First-principles data

crystal & method & remark & result \\
\hline
the gas-phase reaction HfCl3(StBu) → HfCl3(SH) + Me2C=CH2 & r2SCAN-D4//PBE0-D3(BJ) & not checked against measurements & single-step enthalpy barrier at 298 K 143.8 kJ mol⁻¹ \\
the gas-phase reaction Ge(OMe)4 + NH3 → Ge(NH2)(OMe)3 + MeOH & r2SCAN-D4//PBE0-D3(BJ) & not checked against measurements; the barrier from the reactants' complex may be much higher & enthalpy of activation at 298 K (one step, relative to separated reactants) 53.7 kJ mol⁻¹ \\
gas-phase silylation reaction SiH$_{3}$N(CH$_{3}$)$_{2}$ + Si$_{2}$H$_{6}$ → CH$_{3}$N(CH$_{3}$)SiH$_{2}$SiH$_{3}$ + SiH$_{4}$ & CCSD(T)//ωB97X-D3(BJ) & not checked against measurements & Δ‡H at 298 K (singlet PES, referenced to separated reactants) 230.8 kJ mol⁻¹ \\
gas-phase oxidative addition Ir(MeCp) + CH3OH → IrH(CH3O)(MeCp) & ωB97M-V//ωB97X-D3(BJ) & this method missed its lab check on activation energies; strong spin-orbit coupling is left out & ΔH‡(298 K) relative to separated reactants on the triplet surface -39.7 kJ mol⁻¹ \\